Crystal; Symmetry; Functional; Volume [Å³/atom]
anglesite (plumbous sulfate); No. 62; r²SCAN+D4; 13.2